formula  symmetry  theory  remark  result
Ti₃Co₄In  R-3m  r2SCAN meta-GGA  metallic, and in good metals electrons carry most of the heat  B/G 1.67; longitudinal speed of sound 6.19 km s⁻¹; shear wave velocity 3.57 km s⁻¹; Debye-averaged speed of sound 3.97 km s⁻¹; Θ_D 495 K; minimal lattice thermal conductivity (k_min) 1.3 W m-1 K-1
Sc2Rh5SnB2  P4/mbm  r2SCAN meta-GGA  -  imaginary part of the interband dielectric function at 0.5 eV 45; imaginary part of the interband dielectric function at 0.75 eV 36; imaginary part of the interband dielectric function at 1 eV 30; imaginary part of the interband dielectric function at 1.25 eV 23; imaginary part of the interband dielectric function at 1.5 eV 22; imaginary part of the interband dielectric function at 2 eV 20
TiNbPdAl  P4mm  r2SCAN meta-GGA  -  C_abs/V of a small sphere in water (400–700 nm) 14 μm²/μm³; C_abs/V of a small sphere in water (700–1350 nm) 4.0 μm²/μm³
ZrMoFe₄  F-43m  r2SCAN meta-GGA  -  imaginary part of the interband dielectric function at 3 eV 18; imaginary part of the interband dielectric function at 5 eV 9.7